First-principles data

Compound; System; Method; Remark; Infrared intensity (per cell, field normal to the surface) [km/mol]
amorphous SiO2 with 4.1 OH per nm²; band of the Si-O stretch of OH bonded to Si (one mode per cell) at the reacting site after the step O-H* + SiPh(OMe)3 → O-SiPh(OMe)2* + MeOH, 1.5 nm² cell; r2SCAN+rVV10; "not checked against measurements; one small patch, and a learned potential made the glass; the product may have lower forms"; 42
β-Si3N4(0001) with 6.0 NH2 and 6.0 NH per nm²; "band of the C-O stretch of CO bonded to Ru (the higher in wavenumber of 2 such; one mode per cell) at the reacting site after the step Ru(chd)(CO)3 → Ru(chd)(CO)2* + CO (chd = 1,3-cyclohexadiene), 1.5 nm² cell"; PBEsol; "not checked against measurements; the product may have lower forms"; 0.6
bare Mo(110); "band of the rock of CH3 bonded to Si (mixed with the rock of CH3 bonded to Mo and Si; the lower in wavenumber of 2 such; one mode per cell) at the reacting site before the step Cl* + SiMe3* → SiMe3Cl (earlier: SiMe3Cl dissociates at its bond to Cl), 1.1 nm² cell"; rev-vdW-DF2; not checked against measurements; 1.2
amorphous InGaZnO4 with a surface OH density of 6.9 nm⁻²; "band of the bend of OH bonded to Ga (the lower in wavenumber of 2 such; one mode per cell) at the reacting site before the step O-H* + Si(OEt)4 → O-Si(OEt)3* + EtOH, simulation cell of 1.2 nm²"; rev-vdW-DF2; "not checked against measurements; one small patch, and a learned potential made the glass"; 11
bare (0001)-oriented Ru; band of the Ni-C stretch of C bonded to Ni and O (one mode per cell) at the reacting site after the step Ni(CO)4 → Ni(CO)3* + CO*, simulation cell of 1.0 nm²; PBEsol; "not checked against measurements; the product may have lower forms"; 5.7
Si(100)-(2×1), with one H on each dimer atom; "band of the symmetric stretch of H bonded to two B (the lower in wavenumber of 2 such; one mode per cell) at the reacting site after the step Si-H* + B2H6 → Si-B2H5* + H2, 1.2 nm² cell"; PBEsol; "not checked against measurements; the product may have lower forms"; 0.0
Si0.5Ge0.5(100), dimers OH-terminated on Si and H-terminated on Ge, alternating sides along the row; band of the umbrella of CH3 bonded to N (6 modes per cell) at the reacting site after the step O-H* + Hf(NMe2)4 → O-Hf(NMe2)3* + HNMe2, simulation cell of 1.2 nm²; PBEsol; "not checked against measurements; one random arrangement of the alloy; the product may have lower forms"; 2.6
bare α-Al2O3(0001); "band of the Hf-O stretch of O bonded to Al and Hf (mixed with the antisymmetric Al-O stretch of O bonded to three Al and Hf; Al-O stretch of O bonded to three Al and Hf; one mode per cell) at the reacting site after the step HfCl3* → HfCl2* + Cl* (earlier: HfCl4 dissociates at its bond to Cl), 1.4 nm² cell"; PBEsol; "not checked against measurements; other bonds also changed, which the equation doesn't show; the product may have lower forms; less sure, as it couples to atoms that were held"; 82